First-principles data

ordered Hf0.5Ti0.5As0.5P0.5 in P63mc by r2SCAN → ρph(300 K) in the ab plane 27.00 μΩ-cm, c-axis electron-phonon resistivity at 300 K 41.92 μΩ-cm, electron-phonon mass enhancement parameter λ 0.169, conduction-electron mean free path at 300 K 9.946 nm